Computed values

Crystal  Symmetry  Case  Theory  Magnetic moment [μB per atom]
MnN2S2  P-3m1  -  CAM-B3LYP  0.60
Co6PdRu  Pmm2  -  DFT (LDA)  1.14
LiNi2Ga3O8  Cm  -  PBE+U  0.14
TiMn2S6  P-3m1  -  rev-vdW-DF2  0.64
LuCr2AlO6  R3  -  TASK  0.60
AuFeClBr3  P1  -  BLYP  0.00
CsTmS2  P6_3/mmc  -  DFT (LDA)  0.49
MnCo3Pd  Imm2  -1.2% (010) biaxial strain  hybrid DFT (HSE06)  1.98